Formula, Space group, Case, Method, Remark, Result, experimental value
PdCu, Pmmn, -, r²SCAN+rVV10, "doubtful: the average over energy may be far from the value at the Fermi level itself, and can even change the other way", average DOS within approximately ±0.2 eV of the Fermi level 0.534 states/eV per atom, -
monoclinic Ga₂Cu₂S₃Te, C2, -, PBEsol, -, unit cell dimension a 12.10 Å; lattice constant b 5.446 Å; cell parameter along the c axis 5.468 Å; density 5.041 g/cm³; nearest-neighbor distance averaged over all atoms 2.317 Å; lattice angle β of the conventional cell 116.3 deg, -
FeS, P63/mmc, -, PBEsol, doubtful, avg. Fermi velocity vF 2.546 10⁵ m/s, -
rhombohedral AgNCO, R3m, -, evGW@r²SCAN, -, theoretical Eg^dir 4.959 eV, -
cubic Fe₄TaV, F4̄3m, -, PBEsol, doubtful, K0 207 GPa, -
monoclinic ordered Ba₀.₅Sr₀.₅Ge₂, P2/m, -, PBEsol, -, average DOS within approximately ±0.2 eV of the Fermi level 0.131 states/eV per atom, -
C3H6Cl6Si3, P-1, at 1 GPa, HSE06+D3(BJ), doubtful: the cell isn't fully relaxed, electron effective mass m* 2.20 m0, -
FeMnSe3, P21/m, -, HSE06, -, maximum atom-resolved spin moment 3.826 μB, -
K3AgH4, Imm2, -, HLE16, -, theoretical Eg^dir 3.451 eV, -
tetragonal CdPt₂Sc, P4/mmm, with the lattice vectors of ScPt₂Zn, PBEsol, -, nearest-neighbor distance averaged over all atoms 2.735 Å; mean bond length between the Cd site and its 10 nearest neighbours 2.771 Å, -
rhombohedral AlFe₃N₄, R3m, (0001) in-plane biaxial strain of +2.4%, LDA, -, average DOS within approximately ±0.2 eV of the Fermi level 0.658 states/eV per atom; maximum atom-resolved spin moment 0.003 μB, -
monoclinic HgCdBeS₃, Cm, -, HSE06, -, Debye temperature ΘD from the average sound velocity 270.3 K, -
rhombohedral ordered CoGa₀.₇₅Al₀.₂₅, R3̄m, -, r²SCAN-L, -, average DOS within approximately ±0.2 eV of the Fermi level 0.626 states/eV per atom, -
tetragonal Fe₂BeSi, P4/mmm, -, PET-OMat-S (machine-learned potential), -, ΔHf -0.33 eV atom⁻¹, -
hexagonal AuAgK₂Te₂, P6̄m2, -, HSE06, -, C44 9.98 GPa; Hill-averaged Poisson ratio 0.264; longitudinal acoustic velocity (polycrystalline average) 2.944 km/s; transverse wave speed cT in a polycrystalline solid 1.666 km/s; Debye temperature ΘD from the average sound velocity 173.3 K, -
CaLa3Pt2Si2, Pm, -, vdW-DF3-opt1, -, average DOS within approximately ±0.4 eV of the Fermi level 0.760 states/eV per atom, -
stannite-type SnCdCu₂Te₄, -, "under uniaxial strain of +3% in the [100] direction, other dimensions fixed", r2SCAN, -, strain energy per atom 5.137 meV/atom; applied uniaxial stress (σ > 0 for tension) 1.861 GPa, -
tetragonal ZnCaSiGeN₄, I4̄, (001) in-plane biaxial strain of -1%, HSE06, -, εzz (z normal to the (001) plane) 1.804 %, -
ScGaN2, R-3m, -, r2SCAN, -, volume per atom 10.4 A^3/atom, -
triclinic C₁₄H₁₂N₂S₄, P1̄, 2 GPa, r²SCAN+rVV10, -, directionally averaged hole effective mass (harmonic mean) 3.251 m0, -
rhombohedral Hg₃MgS₂Se₂, R3m, -, SevenNet-l3i5 (machine-learned potential), -, K0 45 GPa, -
chalcopyrite ZnGeAs₂, -, -, HLE17, -, theoretical Eg^dir 0.322 eV, "band gap = 1.16 eV (thermal gap, extrapolated to 0 K, conductivity)"
tetragonal SnPb₂O₄, I4/mmm, 3 GPa, HSE06, -, volume per atom 14.8 A^3/atom, -
monoclinic Y₂Ge₃Si₂, C2/m, -, PBEsol, without LO-TO splitting, top zone-centre optical mode 384 cm^-1, -